crystal  space group  system  method  remark  result  experiment
tetragonal Gd2Y2O4TeF2  I4/mmm  -  HSE06  -  volume per atom 16.4 A^3/atom  -
orthorhombic SiTe2  Ibam  -  r2SCAN  -  volumetric mass density 4.17 g/cm³; energy above the lowest-energy combination of other phases 24 meV per atom; cohesive energy (E_coh) 3.15 eV per atom  SiTe2 (CdI2 type, P-3m1): density 4.39 g/cm³ (pycnometry)
(110)-oriented tetragonal Ba2Pd surface  P42/mnm  -  PBEsol  -  electron work function 2.45 eV  -
kesterite Ag2FeSnS4  -  -  r2SCAN  -  shear modulus G 16 GPa; E-modulus 44 GPa  -
hexagonal HfCuSn  P63mc  -  r2SCAN  -  compression modulus 115 GPa  -
Cu3Ge15O26  Pm  -  PBEsol  -  volume per atom 10.3 A^3/atom  -
rhombohedral Sc2CN  R-3m  -  r2SCAN  -  compression modulus 182 GPa  -
tetragonal Ta4TcC4  I4/m  -  r2SCAN  -  magnetic moment per atom 0.00 μ_B/atom  -
lizardite-1T (Mg3Si2O5(OH)4)  -  (0001) surface plane  r2SCAN+rVV10  may be polar  surface energy per unit area 0.54 J m⁻²  -
(103)-oriented tetragonal HgGaAlGeAs4 surface  I-4  -  r2SCAN  -  surface energy per unit area 0.67 J m⁻²  -
MgGeO3  R-3  temperature: 300  Boltzmann equation in PET-MAD, on a structure that the potential relaxed and DFT didn't  -  fractional contribution of the wave-like channel to κ_ph at T = 300 K from the BTE using a machine-learning potential (MLP) 2.52 %; Γ_4ph/Γ_total of heat-carrying modes (300 K, BTE, ML potential) 2.9 %; Λ at κ_cum/κ_L = 0.5 (MLP-based phonon BTE, 300 K) 51.8 nm; κ_L along a at 300 K (MLIP, BTE) 16.82 W/mK; phononic thermal conductivity κ_ph parallel to the crystallographic b axis at 300 K from the BTE with a machine learning potential (MLP) 16.82 W/mK; c-axis κ_lat at 300 K from Boltzmann transport with a machine-learned force field 13.79 W/mK  -
LaCoBN  P4/nmm  -  r2SCAN  -  computed E_g 0.00 eV  -